| compound | space group | case | method | result |
|---|---|---|---|---|
| Ba2MgS2Br2 | I4/mmm | -2% biaxial strain in the (100) plane | r2SCAN+D3(BJ) | calculated smallest direct gap 3.231 eV |
| Pd2NiRu5 | I4/mmm | - | r2SCAN+rVV10 | electronic density of states near the Fermi level (within about 0.2 eV) 1.290 states/eV per atom |
| NaFeO6Cl | P312 | - | PBEsol | elastic stiffness constant C44 17.58 GPa; largest on-site spin moment 1.566 μB; ν_VRH 0.273; aggregate compressional wave velocity VP 5.945 km s⁻¹; polycrystalline transverse sound velocity 3.321 km s⁻¹; Debye characteristic temperature from elastic data 495.2 K |
| AgMgZn4 | P-6 | - | PBEsol | electronic density of states near the Fermi level (within about 0.4 eV) 0.220 states/eV per atom; max. Γ phonon freq. (computed cell) 253.0 1/cm |